Simulation summary

BaIrGa2 (P63/mmc), (10-10) surface, 3.7 Å film by DFT (r2SCAN) -> mean nearest-neighbor separation 2.704 Å, extent of the slab's atomic coordinates along the surface normal 2.512 Å, minimum distance between any two atoms 2.509 Å
In2Te3 (indium(III) telluride) (R-3c), (10-11) facet, 9.2 Å thick by hybrid DFT (HSE06) -> CBM depth below vacuum 4.83 eV
TaPbSeS (C2/m) by SG4 (remark: doubtful: it includes the strain energy of another functional's geometry) -> formation energy per atom -0.78 eV/atom
Ca2Ta2O7 (C2/m), V substituting for Ta, 1 in 6 by GW (G₀W₀@PBEsol) -> calculated max. energy gap near EF 6.223 eV, calculated HOMO-LUMO gap 6.223 eV
Ti5In3 (Cmmm), neutral In vacancy (next to 4 In and 8 Ti), 32-site supercell by DFT (LDA) -> electronic density of states near the Fermi level (within about 0.4 eV) 1.292 states/eV per atom
(10-10)-oriented Ca3Mg3In2 surface (P-62m), 20.8 Å thick by DFT (PBEsol) -> electronic density of states near the Fermi level (within about 0.2 eV) 0.728 states/eV per atom
Sc7AlN8 (R-3m) by DFT (PBEsol) -> bulk modulus K 217 GPa
Ti2GaC MAX phase (P63/mmc), (11-20) surface, 6.1 Å film by DFT (PBEsol) -> E_vac − EF 3.25 eV